Computed values

Calculations on the ligand exchange [WO$_{2}$Cl(OH)$_{2}$(H$_{2}$O)]⁻ + H⁺ + Cl⁻ → [WO$_{2}$Cl$_{2}$(OH)(H$_{2}$O)]⁻ + H$_{2}$O in water with PBE0-D3(BJ)/SMD//B3LYP-D4 with 12 explicit outer waters (remark: not checked against measurements, and ωB97M-V/SMD's mean absolute error on binding constants is 1.8 log units) yield a decimal logarithm of the equilibrium constant K at 25 °C of -4.3.

Calculations on CaTiO$_{3}$ (perovskite, 8 f.u.) with Ta-for-Ti substitution (×2) and Ca vacancy (×1) (lowest-energy configuration found, zero stress, space group P1, pseudocubic axes with a ≤ b ≤ c) with PBEsol (remark: the same calculation in r2SCAN+rVV10 missed its lab check; the cell is polar, so this may be a frozen ferroelectric's response) yield a polar soft-mode frequency ω$_{SM}$ along a of 75 cm⁻¹, a soft TO mode frequency for E ∥ b of 97 cm⁻¹, a c-axis soft-mode frequency of 240 cm⁻¹, a fraction of the a-axis ionic permittivity due to the soft mode of 0.25, a ratio of the soft-mode dielectric strength to the ionic permittivity along b of 0.13 and a c-axis soft-mode contribution normalized to the c-axis ionic dielectric constant of 0.08.

Calculations on a loss peak (mostly the O-H stretch of OH bonded to Ge) in the infrared difference spectrum (after less before, reacting groups only, field normal to the surface, 20 cm-1 line width) of the step O-H* + MoO2Cl2 → O-MoO2Cl* + HCl on Ge(100)-(2×1), with one OH and one H on each dimer, and every OH on the same side of the row (1.3 nm² cell) with r2SCAN+rVV10 (remark: not checked against measurements; this method's intensities are noisy on Si and Ge, and weak ones by twofold or more; the product may have lower forms) yield a decrease in IR intensity per cell (single-line equivalent, matched by peak height) of 25 km/mol.

Calculations on the Σ19 (32-50)[0001] symmetric tilt grain boundary in hcp Ru with LAK + Landauer transport (remark: the same calculation in r2SCAN missed its lab check; a lower structure may exist) yield an AR of 0.410 fΩ m², a mean electron reflectivity of 37.6 % and a Landauer G/A of 0.9181 ×10¹⁵ S/m².

With r2SCAN + T-matrix and Boltzmann transport, we obtain for Zn at the In position (Zn$_\text{In}$) in indium arsenide (InAs) ([defect] = 1×10²⁰ cm⁻³, q = -1, ignoring scattering from mobile carriers) (remark: this method missed its lab check on dopants that give free carriers; the change in the bonds probably reaches beyond the atoms calculated; the host's gap nearly or wholly closes in this functional) a lattice thermal conductivity κ$_{L}$ at 300 K in the mass-only approximation for defect scattering of 21.6 W/(m·K).

With r²SCAN, we obtain for wurtzite AlN with 8.33% B and 8.33% Y on the cation sublattice (stress-free, Al$_{40}$B$_{4}$Y$_{4}$N$_{48}$ SQS supercell, one configuration, monodomain) (remark: the same calculation in r2SCAN+rVV10 missed its lab check) a piezoelectric coefficient d$_{33}$ of 7.1 pm/V, a piezoelectric coefficient d$_{31}$ of -2.8 pm/V, a piezoelectric coefficient d$_{15}$ of -3.0 pm/V and a substrate-clamped piezoelectric response d33,f along c of 5.11 pm/V.

Calculations on an extra N atom in amorphous Ti42Si8N50 (mean over cells) with r²SCAN (remark: not checked against measurements; exchange with the host's own atoms wasn't searched, and may be easier; a learned potential made the glass) yield a zero-point correction to the activation energy of permeation (from N2 gas) of -0.01 eV.

Calculations on BaNi2P2 (I4/mmm) (r2SCAN structure) with r2SCAN + Boltzmann transport with a constant mean free path (remark: this method missed its lab check; a component's sign depends on the scattering that is assumed; the bands' parts of the mean Hall coefficient nearly cancel, so unequal scattering could change even its sign; so anisotropic that a polycrystal's value can lie far from the mean) yield a normal Hall coefficient at 295 K (low field along a, negative for n-type conduction) of -1.08 ×10⁻¹⁰ m³/C, an initial slope dρ_H/dB of the ordinary Hall resistivity at 295 K for B ∥ c (negative if electron-like) of 0.419 ×10⁻¹⁰ m³/C and a low-field ordinary Hall constant at 295 K, averaged over field directions (positive if hole-like) of -0.580 ×10⁻¹⁰ m³/C.

Calculations on the gas-phase reaction BCl2(OSiMe3) → BCl2 + OSiMe3 with a collision-limit estimate on CCSD(T)//PBE0-D3(BJ) (remark: not checked against measurements) yield an upper-bound log10 k(p→∞) at 200 °C, with k in s⁻¹ of -50.1, an upper-bound log10 k(p→∞) at 300 °C, with k in s⁻¹ of -37.9 and an upper-bound log10 k(p→∞) at 400 °C, with k in s⁻¹ of -29.3.

With LAK on r2SCAN geometries, we obtain for the O atom (of those within 4 Å) whose 1s level changes most at an O vacancy holding two H (charge 0) in amorphous InGaZnO4 (cooled at 3 K/ps) (remark: such values missed their lab check; a learned potential made the glass; some sites include a lasting rearrangement of the glass) a mean magnitude of the ¹⁷O quadrupolar coupling constant C_Q over 7 sites of 4.34 MHz, a minimum magnitude of the ¹⁷O quadrupolar coupling constant C_Q over 7 sites of 2.03 MHz, a ¹⁷O NMR quadrupolar coupling magnitude abs(C_Q), highest of 7 sites of 5.73 MHz and a spread (1 s.d.) in the absolute value of the nuclear quadrupole coupling constant C_Q of ¹⁷O among 7 sites of 1.50 MHz.

With r²SCAN, we obtain for an O atom (bonded to 3 In; 2.56 Å from the defect) at interstitial H (charge -1; as a hydroxyl; nearest metals In at 2.4 Å, In at 2.5 Å, In at 2.8 Å, In at 2.9 Å and In at 2.9 Å) in amorphous phase of In-Ga-Zn-O with 4:1:1 cation stoichiometry (remark: not checked against measurements; a learned potential made the glass; it may ionize in a larger cell; metals trap two of the electrons, and in HSE06 such forms are almost never as stable as charge +1; includes a lasting rearrangement of the glass; without the cell's charged background, about 0.2 eV higher per unit of positive charge; with the core hole its sign may differ) an initial-state chemical shift of the O 1s binding energy from its mean in the defect-free film of 0.02 eV and an O 1s binding energy shift without final-state effects, relative to the same atom in the absence of the defect of -0.04 eV.

With r2SCAN+rVV10, we obtain for Sb(NMe2)3 adsorbed on α-cristobalite SiO2(101) with 4.9 single silanols per nm² (coverage 0.61 per nm², intact) (remark: this method missed its lab check; at best metastable, as a reacted form is lower in r2SCAN+rVV10) an adsorption energy, defined as E(adsorbate/surface) − E(surface) − E(free adsorbate) of -1.10 eV.

With ωB97M-V//ωB97X-D3(BJ), we obtain for the reaction MoCl$_{3}$(NH$_{2}$)(g) + e⁻ → MoCl$_{3}$⁻(g) + NH$_{2}$(g) (remark: not checked against measurements) a thermochemical threshold at 0 K of 0.49 eV.

Calculations on wurtzite GaN with Zn on 12.5% of the cation sites and Zr on 12.5% of the cation sites (stress-free, one quasi-random Ga36Zn6Zr6N48 cell, single domain) with LDA (remark: not checked against measurements) yield an e33 of 1.89 C/m², an e31 of -0.67 C/m², an e15 of -0.30 C/m² and a thin-film piezoelectric stress constant e31,f (clamped) of -1.48 C/m².

Calculations on a pair made of the N vacancy and Si at the Ga position (V$_\text{N}$–Si$_\text{Ga}$) in gallium nitride (GaN) (overall spin moment 0 μB when the defect charge is +2, 1 μB when it is +1) with DD-r2SCAN (remark: the pair isn't bound at some charges; such values missed their lab check) yield a reorganization energy in charge state +2, from the optimized geometry of charge state +1 of 0.68 eV, a S$_{HR}$ in charge state +2, from the geometry of charge state +1 of 22, an effective vibrational energy ħΩ of the charge +2 state along the +2/+1 configuration coordinate of 26 meV, a reorganization energy in charge state +1, from the optimized geometry of charge state +2 of 0.68 eV, a S$_{HR}$ in charge state +1, from the geometry of charge state +2 of 21 and an effective vibrational energy ħΩ of the charge +1 state along the +2/+1 configuration coordinate of 27 meV.

Calculations on an O atom (bonded to 3 In; 2.64 Å from the defect) at an O vacancy holding two H (charge 0; as two H on metals; the missing O was bonded to 3 In; nearest metals In at 2.0 Å, In at 2.2 Å, In at 2.5 Å, Zn at 2.6 Å and In at 3.6 Å) in amorphous In-Ga-Zn oxide (In:Ga:Zn = 3:1:1) with HSE06 on r2SCAN geometries (remark: such values missed their lab check; a learned potential made the glass) yield an electric quadrupole coupling constant C_Q of the O-17 nucleus of 5.43 MHz.

Calculations on BCl$_{3}$ on hydroxylated rutile SnO$_{2}$(110) (4.7 terminal OH, 4.7 bridging OH per nm²) (molecular adsorbate, areal density 0.78 nm⁻²) with r2SCAN+rVV10 (remark: not checked against measurements; depends on the slab's thickness) yield an adsorption energy, defined as E(adsorbate/surface) − E(surface) − E(free adsorbate) of -1.31 eV.

With LDA, we obtain for an α-In2Se3-type monolayer of In2S3 at the transition state of uniform reversal with its dipole like the polar form's (the polar form is taken with its fourfold metal below and sixfold above, in an applied vertical field D/ε0, positive upward, atoms held fixed) (remark: not checked against measurements) an E$_{rel}$ w.r.t. the polar form at an E-field of 2 V/nm of -11.33 meV per 5-atom cell.

Calculations on a single Br atom interacting with a free-standing graphene sheet with one C vacancy (at the penetration transition state) with HSE06-D3(BJ) on r2SCAN+rVV10 geometries yield a total magnetic moment μ$_{tot}$ (spin contribution) of 1 μ_B.

Calculations on aqueous-phase [Ru(HO$_{2}$)$_{2}$(OH)$_{2}$(H$_{2}$O)$_{2}$] (octahedral, triplet, ligand bound by 2 O, protonated at O ×2; ligand, in any protonation state: peroxide) with B3LYP-D4/C-PCM with no outer waters yield a distance from the most positive H to its bonded O atom of 0.973 angstrom, a ZPVE of 293.1 kJ mol⁻¹ and a CN of Ru of 6.

With ωB97M(2)//PBE0-D3(BJ), we obtain for the gas-phase reaction BH2OCH(CH2N(CH3)2)(CH3) → BH2OCHCH2N(CH3)2 + CH3 (remark: not checked against measurements) a 298 K enthalpy of reaction of 352.5 kJ mol⁻¹.

Calculations on W on Nb's site at the top of the slip by 1/2[1-11] on (110) in Nb (Im-3m) with r²SCAN yield a Bader charge on W at the site closest to the fault plane of -1.01 e, a shortest interatomic distance from W at the site adjacent to the fault plane (closest site) of 2.755 angstrom, a tungsten Bader net charge away from the fault (bulk-like site) of -1.02 e, a distance between W and its closest neighboring atom, far from the fault of 2.819 angstrom and a defect relaxation volume away from the fault, in the bulk-like region of -2.6 Å3.

Calculations on an O vacancy with added NH near the interface of amorphous HfO2 on amorphous In2O3 (5.4 Å into the amorphous HfO2 from interface 1) with HSE06 (remark: one site in one model; a nearby site is lower; a lower state of another sort isn't counted; a lower structure may be missing; not checked against measurements) yield a NH binding energy E$_{b}$ (vs. free radical, E$_{F}$ at the a-In$_{2}$O$_{3}$ CBM, positive = bound) of 3.91 eV.

Calculations on the gas-phase reaction Hf(CH3O)3Cp + SiH3OH → Hf(OSiH3)(CH3O)2Cp + CH3OH (second reactant: a molecular model of a lone silanol, in its smallest model; surface modeled: silica) with transition-state theory with Eckart tunneling on ωB97M-V//ωB97X-D3(BJ) (remark: not checked against measurements; overstated, as the saddle lies below the reactants) yield a log10 of the per-collision reaction probability at 100 °C in the high-pressure limit of -3.1, a log10 of the per-collision reaction probability at 200 °C in the high-pressure limit of -3.9, a log10 of the per-collision reaction probability at 300 °C in the high-pressure limit of -4.3 and a log10 of the per-collision reaction probability at 400 °C in the high-pressure limit of -4.6.

With r2SCAN on r2SCAN+rVV10 geometries, we obtain for a C atom (in C3H5O2; bonded to 3 H and C) of reacted EtCOOH (split into C3H5O2 (on Al) and H (on O)) on bare α-Al2O3(0001) (coverage 0.73 per nm²) (remark: other products may be lower) a Bader atomic charge q(C) in the electronic ground state of 0.02 e, a Bader atomic charge q(C) in the core-hole final state, hole charge counted of -1.11 e and an increase in the adsorbate's Bader electron population with the core hole (an overestimate of the charge transfer) of 0.06.

With LAK on r2SCAN geometries, we obtain for Ge (Fd-3m) with As on 1.56% of the Ge sites (6.8×10²⁰ cm⁻³) (periodic array of neutral dopants, at the undoped r2SCAN lattice, no spin-orbit coupling, conduction band edge taken at L) (remark: the same calculation in HSE06 missed its lab check; the sampled k-points may miss some valleys) an E$_{F}$ − E$_{VBM}$ of 1.064 eV, an increase in the optical absorption threshold energy of 0.306 eV, an electron conductivity effective mass of 0.189 mₑ and an unscreened plasma frequency of 2.23 eV.

Calculations on an O atom (bonded to 1 In, 1 Ga and 2 Zn; 3.31 Å from the defect) at interstitial H (charge -1; as H on metal; nearest metals In at 1.8 Å, In at 1.9 Å, Zn at 2.2 Å, Zn at 2.9 Å and Zn at 3.2 Å) in amorphous phase of In-Ga-Zn-O with 1:1:2 cation stoichiometry with r²SCAN (remark: not checked against measurements; a learned potential made the glass; usually not the lowest form at this charge; includes a lasting rearrangement of the glass; without the cell's charged background, about 0.2 eV higher per unit of positive charge; with the core hole its sign may differ) yield an initial-state chemical shift of the O 1s binding energy from its mean in the defect-free film of 0.49 eV and an O 1s binding energy shift without final-state effects, relative to the same atom in the absence of the defect of 0.11 eV.

Calculations on gaseous AlMe2(NiPr2) with PBE0-D3(BJ) yield a total dipole moment of 0.52 D, a HOMO level of -6.08 eV, a computed frontier orbital energy gap of 5.72 eV, a ZPVE of 699.9 kJ mol⁻¹, a standard absolute molar entropy, 298 K of 507 J/(mol K) and a harmonic frequency of the strongest IR band of 1218 cm⁻¹.

Calculations on a free-standing 1.15 nm thick (111) film of Al (Fm-3m) (5 atomic layers, with 7.3 Cl atoms/nm² adsorbed in an ordered layer on the top face) with RPBE on rescaled r2SCAN geometries (remark: not checked against measurements; the adsorbed atoms are so close that they probably repel and overlap) yield an energy of adsorption per chlorine atom from 1/2 Cl$_{2}$, negative when bound, neglecting zero-point vibrations of -1.27 eV.

Calculations on the gas-phase dissociative electron attachment e⁻ + MoOCl3 → MoCl3 + O⁻ with ωB97M-V//ωB97X-D3(BJ) (remark: not checked against measurements; unsure, as CCSD(T) disagrees) yield a thermochemical threshold at 0 K of 4.34 eV.

Calculations on the production of OH⁻ plus SnCl$_{2}$(OH) by dissociative attachment of a free electron to vapor-phase SnCl$_{2}$(OH)$_{2}$ with r2SCAN-D4//ωB97X-D3(BJ) (remark: not checked against measurements) yield a thermochemical threshold at 0 K of 1.86 eV.

With DD-r2SCAN, we obtain for a Ta substitutional (Ta$_\text{Si}$) in silicon (Si) (charge-state-specific ground-state geometry) a relaxation volume (charge state +1, electron reservoir at the VBM) of 1.3 Å3, a trace of the relaxation volume tensor for q = +1, E$_{F}$ at the CBM of -1.5 Å3, a strain derivative of the defect formation energy, dE_f/dε, for biaxial tension in the (001) plane, q = +1, E$_{F}$ at the VBM of -10 meV/%, a strain sensitivity of the defect formation energy under [110] uniaxial tensile stress, signed minimum over orientations (q = +1, Fermi level at VBM) of -65 meV/% and a max ∂E$_{form}$/∂ε for [110] uniaxial stress, tension positive, maximum taken over orientations, charge state q = +1, ε$_{F}$ = VBM of 55 meV/%.